First-principles data

With r2SCAN, we obtain for Sr$_2$CaZn$_9$ (#166) an elastic constant (C11) of 80.9 GPa, an elastic constant (C12) of 41.4 GPa, an elastic constant (C13) of 33.9 GPa, an elastic constant (C33) of 103 GPa, an elastic constant (C44) of 22.1 GPa and an elastic constant (C14) of -3.3 GPa.
Calculations on CaNi$_4$Ir (#65) with r2SCAN yield an elastic constant (C11) of 199 GPa, an elastic constant (C12) of 101 GPa, an elastic constant (C13) of 74.1 GPa, an elastic constant (C22) of 260 GPa, an elastic constant (C23) of 124 GPa and an elastic constant (C33) of 274 GPa.
Calculations on CaRu2B2 (I4/mmm) with r2SCAN yield an elastic constant (C11) of 284 GPa, an elastic constant (C12) of 108 GPa, an elastic constant (C13) of 36.2 GPa, an elastic constant (C33) of 126 GPa, an elastic constant (C44) of 16.9 GPa and an elastic constant (C66) of 116 GPa.
Calculations on EuZn$_2$ (#74) with r2SCAN yield an elastic constant (C44) of 18.2 GPa, an elastic constant (C55) of 21.4 GPa and an elastic constant (C66) of 10.2 GPa.
With r2SCAN+U, we obtain for perovskite TlCrO$_3$ an elastic constant (C44) of 84.6 GPa, an elastic constant (C55) of 98.0 GPa and an elastic constant (C66) of 83.5 GPa.
Calculations on Sc3FeAg (P21/m) with r2SCAN yield an elastic constant (C44) of 39.5 GPa, an elastic constant (C55) of 19.4 GPa, an elastic constant (C66) of 28.7 GPa, an elastic constant (C15) of -6.9 GPa, an elastic constant (C25) of 1.0 GPa and an elastic constant (C35) of 4.3 GPa.
Calculations on Ba$_2$Hf$_3$Se$_8$ (#12) with r2SCAN+rVV10 yield an elastic constant (C46) of 3.3 GPa.
Calculations on Y$_3$NiSi$_3$ (#12) with r2SCAN yield an elastic constant (C46) of 7.2 GPa.
With r2SCAN+rVV10, we obtain for BaLaAgTeS$_2$ (#63) (remark: elastically unstable) an elastic constant (C44) of -17.3 GPa, an elastic constant (C55) of 22.3 GPa and an elastic constant (C66) of 31.1 GPa.
With r2SCAN, we obtain for rock-salt ScN (Fm-3m) an elastic constant (C11) of 417 GPa, an elastic constant (C12) of 111 GPa and an elastic constant (C44) of 180 GPa.
With r2SCAN, we obtain for IrAgZn$_4$ (#12) an elastic constant (C46) of -10.6 GPa.
Calculations on Ba$_2$Zn$_3$Si$_4$ (#12) with r2SCAN yield an elastic constant (C11) of 136 GPa, an elastic constant (C12) of 32.5 GPa, an elastic constant (C13) of 23.5 GPa, an elastic constant (C22) of 102 GPa, an elastic constant (C23) of 36.9 GPa and an elastic constant (C33) of 131 GPa.
Calculations on TiPtCuGa (#216) with r2SCAN (remark: elastically unstable) yield an elastic constant (C11) of 175 GPa, an elastic constant (C12) of 182 GPa and an elastic constant (C44) of 88.7 GPa.
Calculations on DyBCO (Dy-123) with r2SCAN yield an elastic constant (C11) of 242 GPa, an elastic constant (C12) of 128 GPa, an elastic constant (C13) of 68.4 GPa, an elastic constant (C22) of 272 GPa, an elastic constant (C23) of 65.2 GPa and an elastic constant (C33) of 164 GPa.
With r2SCAN, we obtain for Sr2Au3Zn4Al (P-4m2) an elastic constant (C11) of 95.0 GPa, an elastic constant (C12) of 44.3 GPa, an elastic constant (C13) of 65.3 GPa, an elastic constant (C33) of 108 GPa, an elastic constant (C44) of 23.8 GPa and an elastic constant (C66) of 16.0 GPa.
With r2SCAN+U, we obtain for Sr$_2$V$_3$O$_8$ (#12) an elastic constant (C11) of 183 GPa, an elastic constant (C12) of 66.8 GPa, an elastic constant (C13) of 83.6 GPa, an elastic constant (C22) of 164 GPa, an elastic constant (C23) of 111 GPa and an elastic constant (C33) of 211 GPa.